| formula | symmetry | system | theory | result | experiment |
|---|---|---|---|---|---|
| YPb$_{3}$ | Pm$\bar{3}$m | - | r2SCAN meta-GGA | E$_{form}$ -0.4 eV atom⁻¹ | formation enthalpy -112.1 kJ/mol, or -0.2905 eV/atom (direct isoperibol calorimetry) |
| Cs$_{2}$Cd$_{5}$SnSe$_{8}$ | P$\bar{4}$2m | - | HSE06 hybrid DFT | theoretical band gap 0.7 eV | - |
| Tl2MgNiAl10F36 | P-1 | - | HSE06 hybrid DFT | theoretical band gap 6.5 eV | - |
| CsCu$_{3}$O$_{2}$ | P$\bar{3}$m1 | temperature: 300 | Boltzmann equation in r2SCAN+U | directionally averaged κ$_{L}$ at 300 K (BTE, r2SCAN+U) 1.27 W/(m K); lattice thermal conductivity along the least conductive direction at 300 K (BTE, r2SCAN+U) 0.50 W/(m K); lattice thermal conductivity anisotropy κ$_{max}$/κ$_{min}$ at 300 K (r2SCAN+U, BTE) 3.29; mean phonon Γ/ω at 300 K (r2SCAN+U BTE) 3.97 %; relative contribution of phonon coherences to the lattice thermal conductivity at 300 K (BTE, r2SCAN+U) 12.15 % | - |